Computed values

| Compound | Symmetry | System | Method | Result |
|---|---|---|---|---|
| Sc<sub>2</sub>IrPd | Cmmm, No. 65 | - | optB88-vdW | near-Fermi-level density of states (DOS, window half-width ≈ 0.4 eV) 0.601 states/eV per atom |
| Zr<sub>2</sub>Ta<sub>2</sub>SiGe | Imma, No. 74 | (001) in-plane biaxial strain of +1% | OFR2 | near-Fermi-level density of states (DOS, window half-width ≈ 0.4 eV) 0.441 states/eV per atom |
| ReSn₄ | I4/mmm, No. 139 | - | HSE06 | near-Fermi-level density of states (DOS, window half-width ≈ 0.4 eV) 0.239 states/eV per atom; maximum phonon frequency at Γ (simulation cell) 200.1 cm^-1 |
| Sn<sub>3</sub>Si<sub>11</sub> | R3m, No. 160 | in the Ge<sub>3</sub>Si<sub>11</sub> lattice | AM05 | near-Fermi-level density of states (DOS, window half-width ≈ 0.4 eV) 0.110 states/eV per atom |